First-principles data

MnP-type NiSi, (001) surface, 5.6 Å slab by PBE => mean distance to the closest neighbouring atom 2.249 angstrom, film thickness (nucleus to nucleus) 4.006 angstrom, minimum nearest-neighbour distance 2.224 angstrom
CsK3Cl4 (R-3m), (11-20) surface, 4.6 Å film by PBE => mean distance to the closest neighbouring atom 3.035 angstrom, film thickness (nucleus to nucleus) 2.669 angstrom, minimum nearest-neighbour distance 2.994 angstrom
Pt2SnSe6 (C2/m, #12), two-dimensional (2D) nanosheet, 1 layer thick by PBE+D3(BJ) => mean distance to the closest neighbouring atom 2.538 angstrom, out-of-plane distance between the outermost atoms 3.055 angstrom, unit-cell parameter a 3.749 angstrom, unit-cell edge length b 19.36 angstrom
PtLi2Sb (F-43m, #216), (110) surface, 6.7 Å slab by PBE => mean distance to the closest neighbouring atom 2.627 angstrom, film thickness (nucleus to nucleus) 4.768 angstrom, minimum nearest-neighbour distance 2.511 angstrom
WNbS4 (Pm, #6), two-dimensional (2D) nanosheet, N = 2 layers by PBE+D3(BJ) => mean distance to the closest neighbouring atom 2.427 angstrom, out-of-plane distance between the outermost atoms 9.111 angstrom, mean interlayer distance 5.936 angstrom
SnSi4CGe4 (Imm2, #44), (100) surface, 5.7 Å slab by PBE => mean distance to the closest neighbouring atom 2.264 angstrom, film thickness (nucleus to nucleus) 5.087 angstrom, minimum nearest-neighbour distance 1.427 angstrom
MoO3-II, two-dimensional (2D) nanosheet, 1 layer thick by rev-vdW-DF2 => mean distance to the closest neighbouring atom 1.769 angstrom, out-of-plane distance between the outermost atoms 6.321 angstrom, unit-cell parameter a 3.688 angstrom, unit-cell edge length b 3.876 angstrom
ordered Sn0.5Ge0.5S0.5Te0.5 (R3m, #160), (11-20) surface, 6.2 Å slab by PBEsol => mean distance to the closest neighbouring atom 2.565 angstrom, film thickness (nucleus to nucleus) 4.253 angstrom, minimum nearest-neighbour distance 2.444 angstrom
SnO2, (001) thin film, t ≈ 8 Å, outermost Sn atoms replaced with Nb by PBEsol => mean distance to the closest neighbouring atom 1.962 angstrom, out-of-plane distance between the outermost atoms 6.600 angstrom, separation between a replacement atom and the closest atom in the rest of the thin film 1.883 angstrom
KF, (110) film, about 11 Å thick, with Na for the outermost K by PBEsol => mean distance to the closest neighbouring atom 2.443 angstrom, out-of-plane distance between the outermost atoms 8.839 angstrom, separation between a replacement atom and the closest atom in the rest of the thin film 2.280 angstrom
BiSbSeTe2 (C2/m, #12), two-dimensional (2D) nanosheet, 1 layer thick by PBE+D3(BJ) => mean distance to the closest neighbouring atom 2.997 angstrom, out-of-plane distance between the outermost atoms 7.220 angstrom, unit-cell parameter a 4.215 angstrom, unit-cell edge length b 7.319 angstrom
Hf2ZrS5Se (Cm), sheet, 1 layer by PBE+D3(BJ) => mean distance to the closest neighbouring atom 2.553 angstrom, out-of-plane distance between the outermost atoms 3.114 angstrom, unit-cell parameter a 3.643 angstrom, unit-cell edge length b 18.91 angstrom
Ti2NbHf2C5 (Imm2, #44), (010) surface, 8.9 Å slab by PBEsol => mean distance to the closest neighbouring atom 2.164 angstrom, film thickness (nucleus to nucleus) 6.851 angstrom, minimum nearest-neighbour distance 2.067 angstrom
SnTi3 (Cmcm, #63), (001) surface, 9.5 Å slab by PBE => mean distance to the closest neighbouring atom 2.792 angstrom, film thickness (nucleus to nucleus) 7.701 angstrom, minimum nearest-neighbour distance 2.758 angstrom
SnCuAg (I4/mmm, #139), (001) surface, 6.3 Å slab by r²SCAN => mean distance to the closest neighbouring atom 2.687 angstrom, film thickness (nucleus to nucleus) 3.502 angstrom, minimum nearest-neighbour distance 2.666 angstrom
Te (Pm-3m), (001) surface, 16.0 Å film by PBE => mean distance to the closest neighbouring atom 3.126 angstrom, film thickness (nucleus to nucleus) 12.56 angstrom, minimum nearest-neighbour distance 3.117 angstrom